At the HISS level, N on O's site near the interface of amorphous HfO2 on amorphous In3GaZn2O8 (6.4 Å into the amorphous In3GaZn2O8 from interface 1) (remark: one site in one model; includes a wider rearrangement of the stack; its depth differs with its charge; the same calculation in HSE06 missed its lab check) shows an ε(+5/+4) − E_VBM, a-In3GaZn2O8 of 1.30 eV and an ε(+4/+2) − E_VBM, a-In3GaZn2O8 of 1.74 eV.
According to TASK, C on O's site with added H near the interface of amorphous Al2O3 on amorphous In3GaZn2O8 (0.3 Å into the amorphous Al2O3 from interface 1) (remark: one site in one model; one charge is only metastable; the glass itself may hold the carrier; includes a wider rearrangement of the stack; its depth differs with its charge; the same calculation in HSE06 missed its lab check) has an ε(+3/-1) − E_VBM, a-In3GaZn2O8 of 2.09 eV and an ε(+1/0) − E_VBM, a-In3GaZn2O8 of 2.31 eV.